Simulation summary

## MnGa12 (Im-3)
r2SCAN results
density of states within about 0.4 eV of the Fermi level: 0.378 states/eV per atom
spin polarisation near the Fermi level: -10.31 %
largest spin moment on one atom: 3.452 μB

## Y5ScSe3S3 (Cm)
PBEsol results
density of states within about 0.4 eV of the Fermi level: 0.270 states/eV per atom
shear modulus (Hill average): 54.46 GPa
Young's modulus (Hill average): 136.7 GPa
highest zone-centre vibration of the computed cell: 338.1 cm⁻¹
energy of mixing from Sc2SeS and Y2SeS in the R3m structure: 16.54 meV/atom
Poisson's ratio (Hill average): 0.255

## ScW5 (P2/m)
WC results
density of states within about 0.4 eV of the Fermi level: 0.680 states/eV per atom

## ordered Zr2.5Ti0.5Sn (I4/mmm)
HISS results
density of states within about 0.4 eV of the Fermi level: 0.810 states/eV per atom

## Lu6TeS12 (R-3)
rev-vdW-DF2 results
remark: doubtful
density of states within about 0.4 eV of the Fermi level: 0.284 states/eV per atom

## InTaSe4 (P2/c), +2% uniaxial strain parallel to [100]
MS2 results
density of states within about 0.4 eV of the Fermi level: 0.143 states/eV per atom

## Hf8CoRhZn2 (I4/mmm)
PBEsol+SOC results
density of states within about 0.4 eV of the Fermi level: 0.705 states/eV per atom
largest spin moment on one atom: 0.637 μB
largest orbital moment on one atom, in size: 0.048 μB

## Ru3ZnGe2 (P4/mmm)
PBEsol results
density of states within about 0.4 eV of the Fermi level: 0.670 states/eV per atom
highest zone-centre vibration of the computed cell: 262.6 cm⁻¹

## TaMoIr10 (C2/m)
r2SCAN results
density of states within about 0.4 eV of the Fermi level: 0.628 states/eV per atom

## Ta3Ga4 (Immm)
HSE12 results
density of states within about 0.4 eV of the Fermi level: 0.307 states/eV per atom

## BaSi3In (Fmm2)
r2SCAN results
density of states within about 0.4 eV of the Fermi level: 0.319 states/eV per atom

## ZrTiN (Cmmm)
rSCAN results
density of states within about 0.4 eV of the Fermi level: 0.514 states/eV per atom